Computed values

Calculations on the reaction Ru(cymene)(chd)(g) + 2 CH3CH(CH3)OH(g) → Ru(s) + C6H6(g) + 2 CH3C(CH3)O(g) + 5 C2H4(g) (chd: 1,3-cyclohexadiene, cymene: p-cymene) with RPBE//rev-vdW-DF2 (remark: this method missed its lab check, putting depositions too far uphill) yield an electronic reaction energy of 1.96 eV, a reaction free energy with each gas at 1 bar (200 °C) of -2.70 eV, a reaction free energy with each gas at 1 bar (300 °C) of -3.57 eV and a reaction free energy with each gas at 1 bar (400 °C) of -4.43 eV. With HSE, we obtain for oxygen-site arsenic (As_O) in beta-Ga2O3 (lowest-energy configuration for each charge state) (remark: not checked against measurements) a change in formation energy at a hydrostatic volume change of -1.5% (charge -1, Fermi level at the valence band top) of 321 meV, a change in formation energy at a hydrostatic volume change of +1.5% (charge -1, Fermi level at the valence band top) of -314 meV, a change in formation energy at -2% biaxial strain in the (001) plane (charge -1, Fermi level at the valence band top) of 348 meV, a change in formation energy at +2% biaxial strain in the (001) plane (charge -1, Fermi level at the valence band top) of -466 meV, a change in formation energy at -1% strain under uniaxial stress along [100] (charge -1, Fermi level at the valence band top) of 16 meV and a change in formation energy at +1% strain under uniaxial stress along [100] (charge -1, Fermi level at the valence band top) of -18 meV. With r2SCAN+rVV10, we obtain for POCl3 adsorbed on bare Cu(111) (coverage 1.14 per nm², intact) (remark: at best metastable, as a reacted form is lower in r2SCAN+rVV10) a net Bader charge on the adsorbate of -0.05 e and a work function change on adsorption of -1.19 eV. With harmonic transition-state theory on rev-vdW-DF2, we obtain for dissociation of adsorbed Ir(cyclo[C(CH2)CHCHCHCH]) into Ir* and cyclo[C(CH2)CHCHCHCH]* on Ir(111) (remark: this method missed its lab check on barriers) a log10 of the forward rate constant in s⁻¹ (200 °C) of 1.9, a log10 of the forward rate constant in s⁻¹ (300 °C) of 3.6, a log10 of the forward rate constant in s⁻¹ (400 °C) of 4.7 and a log10 of the backward rate constant in s⁻¹ (300 °C, per site at unit coverages) of 4.9. Calculations on the gas-phase ion-pair formation e⁻ + CH2=NH → CH2⁺ + NH⁻ + e⁻ (parent molecule: methanimine) with PBE0-D3(BJ)//ωB97X-D3(BJ) (remark: not checked against measurements) yield a thermochemical threshold energy at 0 K of 16.78 eV. With scalar-relativistic MP2, we obtain for an isolated pair of neutral Sc and La atoms (lowest electronic state found, relative to the separate atoms) (remark: not checked against measurements) an interaction energy (0.4 Å apart) of 3609.1 eV, an interaction energy (0.45 Å apart) of 2631.7 eV, an interaction energy (0.5 Å apart) of 1929.3 eV, an interaction energy (0.6 Å apart) of 1059.0 eV, an interaction energy (0.7 Å apart) of 623.8 eV and an interaction energy (0.8 Å apart) of 393.8 eV. Calculations on one triplet O2 molecule in organosilicate glass (SiCOH) with one methyl group to each Si (modelled as Si22C22O33H66) (at one cell's lowest site, centred 2.17 Å from the nearest atom of the undisturbed glass, closest contact O to H 2.57 Å) with rev-vdW-DF2 on r2SCAN+rVV10 geometries (remark: not checked against measurements; the glass is a bond-switching model; the search can miss sites where the gas takes an electron or reacts) yield a solution energy (from the free gas, negative if bound) of -0.18 eV. Calculations on the gas-phase reaction Ga(NEt2)3 → GaH(NEt2)2 + EtN=CHMe with PBE0-D3(BJ) (remark: not checked against measurements) yield a reaction enthalpy at 298 K of 97.5 kJ/mol and a reaction entropy at 298 K and 1 bar of 196 J/(mol K). With r2SCAN molecular dynamics, we obtain for one impact of a neutral 6.8 eV Xe atom on bare Pt(111) slab (45° off normal, 0 K slab, initial line of flight 1.61 and 1.20 Å from two Pt atoms of the top layer, depth z positive into the slab from the outermost host atom) (remark: one trajectory, not a mean) a distance from the projectile to its nearest atom (at 1.3 fs) of 4.45 Å, a distance from the projectile to its nearest atom (at 24 fs) of 3.90 Å, a distance from the projectile to its nearest atom (at 44.4 fs) of 3.36 Å, a distance from the projectile to its nearest atom (at 64.8 fs) of 2.86 Å, a distance from the projectile to its nearest atom (at 85.6 fs) of 2.46 Å and a distance from the projectile to its nearest atom (at 103.6 fs) of 2.31 Å. With scalar-relativistic PBE0, we obtain for an isolated pair of neutral Y and Pt atoms (lowest electronic state found, head-on collision, by centre-of-mass energy) (remark: not checked against measurements; lacks spin-orbit coupling, which matters here) a distance of closest approach (at 1 eV) of 1.755 Å, a distance of closest approach (at 3 eV) of 1.704 Å, a distance of closest approach (at 10 eV) of 1.585 Å, a distance of closest approach (at 30 eV) of 1.412 Å and a distance of closest approach (at 100 eV) of 1.176 Å. Calculations on cyclo[C(CH2CH3)CH2CH2CH2CH2](ads) on Rh(111) with rev-vdW-DF2 yield a shortest bond from adsorbate C to surface Rh of 2.15 Å and a longest C-C bond length within the adsorbate of 1.54 Å. Calculations on the reaction O-H* + Ir(acac)3 → O-Ir(acac)2* + Hacac (first ligand exchange) on hydroxylated α-Al2O3 substrate, (0001) face, bridging OH site density 15.3 nm⁻² (1.37 nm² surface cell) with HSE06-D3(BJ)//r2SCAN+rVV10 (remark: not checked against measurements) yield a desorption energy of the gaseous product of 1.50 eV. Calculations on vacancy-compensated In-doped ZnO in the layered hexagonal phase, kept flat, with 4.17% In and 2.08% vacancies per cation site (fully relaxed, single Zn45In2O48 SQS) with r2SCAN+rVV10 yield an effective coordination number of Zn of 4.4, a mean bond length of Zn of 2.023 Å, an effective coordination number of In of 4.8, a mean bond length of In of 2.102 Å, an effective coordination number of O of 4.3 and a mean bond length of O of 2.027 Å. Calculations on one chlorine atom incorporated on the silicon sublattice of CoSi at 0.6 Å below the Co/Si-terminated (100) face (relaxed Cl position: off-site) with RPBE on rescaled rev-vdW-DF2 geometries (remark: the same calculation in rev-vdW-DF2 missed its lab check on pure metals; reference state: run without spin, though it may be magnetic) yield a segregation energy (from the like site 4.4 Å deep, negative if this site is favored) of -3.88 eV. Calculations on a neutral Na atom interacting with a neutral Te atom in vacuum (ΔE = E_pair − ΣE_atom, lowest electronic state identified) with scalar-relativistic MP2 (remark: not checked against measurements) yield an interaction energy (0.7 Å apart) of 397.1 eV, an interaction energy (0.8 Å apart) of 251.2 eV, an interaction energy (0.9 Å apart) of 156.5 eV, an interaction energy (1 Å apart) of 98.16 eV, an interaction energy (1.1 Å apart) of 62.93 eV and an interaction energy (1.2 Å apart) of 41.41 eV. Calculations on a free-standing HfO2 slab (parent phase: monoclinic P21/c, orientation: (100), cation layers: 6) (1×2 surface cell, no adsorbates) with r2SCAN+rVV10 (remark: this method missed its lab check) yield a change from the bulk in the spacing between cation layers 1 and 2 (counted from the surface, mean of both faces) of -2.2 %, a change from the bulk in the spacing between cation layers 2 and 3 (counted from the surface, mean of both faces) of 0.2 % and a change from the bulk in the spacing between cation layers 3 and 4 (counted from the surface, mean of both faces) of -0.2 %. Calculations on tetragonal (P42/nmc) HfO2 co-doped with 12.5 at.% La and 6.25 at.% W (cation basis) (fully relaxed, single Hf26La4W2O64 SQS) with GGA-PBEsol (remark: not checked against measurements; the tetragonal cell is distorted, and is tetragonal only on average) yield a mean optical permittivity of 5.18. Calculations on HCl-mediated Zr–O bond scission in the ZrO2 model cluster Zr(OH)2F-OZr(OH)3 in water (3 extra explicit H2O, [preassociated etchant] = 1 M, via initial coordination of the entering group to the metal) with r2SCAN-D4/SMD//B3LYP-D4 (remark: this method missed its lab check; the metal has fewer neighbors than in many solids, so may react far more easily than its film; the metal may hold too few waters; ωB97M-V's barriers on metals are below measured ones; forms with a further bridge, which can be much lower, were left out) yield a Gibbs energy barrier at 25 °C (largest rise from the reactants or any minimum reached first) of 48.4 kJ/mol and a log10 of the Eyring rate per bond in s⁻¹ (25 °C, 1 mol/L of preassociated etchant) of 4.3. Calculations on interstitial oxygen near the interface between amorphous Al2O3 and the underlying amorphous InGa3Zn2O8 (6.4 Å into the amorphous InGa3Zn2O8 from interface 2, bonded to 1 O at charge +2, bonded to 1 Ga + 2 In + 1 Zn at charge -2) with HSE (remark: one site in one model; a metastable level; the defect moves or rebonds away from this site; this method missed its lab check) yield a transition level above valence band of amorphous InGa3Zn2O8 (-1/-2) of 1.03 eV, a transition level below conduction band of amorphous InGa3Zn2O8 (-1/-2) of 1.83 eV, a transition level above valence band of amorphous Al2O3 (-1/-2) of 0.61 eV and a transition level below conduction band of amorphous Al2O3 (-1/-2) of 4.82 eV. With DFT-LDA, we obtain for the polar Pca2₁ phase of HfO2 with 3.12 cat.% Ba and compensating vacancies on 1.56% of O sites ((001) epitaxial film, biaxial strain of 0%, alloy modelled by one Hf31BaO63 SQS, spatially uniform switching by oxygen transit through the metal planes, via Pbcm) (remark: the same calculation in r2SCAN+rVV10 missed its lab check; real films switch at far lower fields) an intrinsic coercive field from the path's steepest slope (forward) of 21.4 MV/cm and an intrinsic coercive field from the path's steepest slope (backward) of 19.7 MV/cm. With transition-state theory on rev-vdW-DF2//r2SCAN+rVV10, we obtain for the reaction GaCl3(g) + H* → GaCl2* + HCl(g) (exchange with a surface group; the two bonds swap partners) at a surface Ge atom next to Ge on hydrogen-covered silicon (001) 2×1 surface (2.36 nm² surface cell) (remark: not checked against measurements) a log10 of the rate constant of crossing the barrier in s⁻¹ (from the adsorbed state, 800 °C) of 8.6 and a log10 of the rate constant of crossing the barrier in s⁻¹ (from the adsorbed state, 1000 °C) of 9.4. With rev-vdW-DF2, we obtain for Ru2P [Pnma, orthorhombic] (remark: not checked against measurements; has imaginary modes) a harmonic enthalpy of formation at 298 K (from solid Ru and black phosphorus) of -0.375 eV/atom. With r2SCAN ΔSCF, we obtain for a Zn atom (neighbours O at 1.87, 1.95, 2.01 and 2.08 Å; nearest metal In at 2.97 Å) in indium zinc oxide (amorphous, 5 In per 1 Zn) (quenched, defect-free, sample ID 2) (remark: not checked against measurements; a learned potential made the glass) a core-level Zn 2p binding-energy shift (relative to its element's mean in the defect-free film) of -0.31 eV. Calculations on cubic NiP2 [Pa-3] (r2SCAN structure) with PBEsol + Boltzmann transport with a constant mean free path (remark: the same calculation in r2SCAN missed its lab check; it has a gap, or nearly one, in some functional, so may be no metal) yield an ordinary weak-field Hall coefficient at 295 K (negative if electron-like) of 65.9 ×10⁻¹⁰ m³/C. With HSE06 on r2SCAN geometries, we obtain for an O atom (bonded to 2 In and 1 Ga; 2.84 Å from the defect) at an O vacancy holding one H (charge +1; as H on metal; the missing O was bonded to 2 In, 1 Ga and 1 Zn; nearest metals In at 2.1 Å, Zn at 2.2 Å, In at 2.2 Å, Ga at 2.4 Å and In at 3.6 Å) in amorphous 10:1:1 indium-gallium-zinc oxide (remark: such values missed their lab check; a learned potential made the glass) a quadrupole coupling C_Q of ¹⁷O of 5.68 MHz. With DD-PBE0 on HSE06 geometries, we obtain for the vacancy–carbon complex (V_Si–C_Si) in 4H-SiC [P6_3mc, hexagonal] (4H polytype, charge -2, spin 1, on the hexagonal site of Si and the quasi-cubic site of Si, about C1 symmetry, nucleus: C with 3 Si at 1.80 to 1.81 Å, 3.39 Å from the atom with the most spin) an isotropic ¹³C hyperfine coupling a of 34.9 MHz, an axial ¹³C hyperfine coupling b (A∥ = a + 2b) of 15.0 MHz and a net spin on the atom (in its Voronoi cell) of 0.336 electrons. With PBEsol (partly with r2SCAN force constants) + T-matrix and Boltzmann transport, we obtain for substitutional chromium (Cr_Si) in diamond cubic Si (charge q = 0, 2S = 2, n_def = 1×10²⁰ cm⁻³) (remark: the same calculation in r2SCAN missed its lab check; leaves out scattering by the defect's spin or reorientation; from a small supercell, whose images affect the defect strongly) a lattice thermal conductivity at 200 K of 103 W/(m K), a lattice thermal conductivity at 400 K of 53.4 W/(m K) and a lattice thermal conductivity at 600 K of 36.8 W/(m K). With optB88-vdW//rev-vdW-DF2, we obtain for the reaction HCOOH* → COOH* + H* on Mo(110) precovered with 5.3 Br per nm² (1.12 nm² cell) (remark: the same calculation in rev-vdW-DF2 missed its lab check on clean surfaces' barriers; the barrier may be too high, as the path starts above the reactants' lowest state; the layer rearranges into a higher form than its reference, and a lower one may exist; any barrier to entering the layer is left out) an energy of the transition state relative to the gas-phase reactant of -0.60 eV. Calculations on (In + Sb)-doped rutile TiO2 (8-f.u. cell, Ti sites substituted with 2 In and 2 Sb) (energetically most favorable arrangement found, stress-free cell (C2/m)) with r2SCAN+rVV10 (remark: not checked against measurements) yield a largest displacement of O from its ideal site of 0.12 Å. Calculations on the reaction AlHI* → AlH* + I* on Al/Sc-terminated Al3Sc(111) with harmonic transition-state theory on rev-vdW-DF2 (remark: this method missed its lab check on barriers) yield a log10 of the forward rate constant in s⁻¹ (200 °C) of 12.2, a log10 of the forward rate constant in s⁻¹ (300 °C) of 12.3, a log10 of the forward rate constant in s⁻¹ (400 °C) of 12.5 and a log10 of the backward rate constant in s⁻¹ (300 °C, per site at unit coverages) of 10.7. With HISS, we obtain for chlorine incorporated in place of oxygen in an amorphous oxide of In, Ga and Zn in the atomic ratio 1:1:2 (O site originally coordinated by two Zn (1.97, 2.07 Å) and two In (2.13, 2.29 Å), Fermi level at the CBM, relative to ½Cl2 and ½O2) (remark: a learned potential made the glass; not checked against measurements; one site in one model; includes a lasting rearrangement of the glass) a formation energy (charge -1) of 4.05 eV. With transition-state theory on ωB97M-V//r2SCAN+rVV10, we obtain for HfCl4 adsorbed on a full inhibitor layer of benzotriazole (bound by benzotriazole + NH2* → C6H4N3* + NH3; 3.4 per nm²) on amorphous Si3N4 film surface with NH2 and NH site densities of 4.3 and 4.3 nm⁻², respectively (supercell area 1.16 nm², p_gas = 10 Pa) (remark: not checked against measurements; one patch of a glass that a learned potential made; the slab has a lower form; with estimated vibrations) a log10 of the equilibrium fractional coverage by the intact molecule, ignoring reactions (250 °C) of -6.1.